Computed values

| Compound | Space group | Functional | Width of the photon-energy range with hyperbolic dispersion [eV] | Average imaginary part of the interband relative permittivity (800–2500 nm) |
|---|---|---|---|---|
| LaSc2Zr | P4/mmm, tetragonal | r²SCAN | 0.00 | 43 |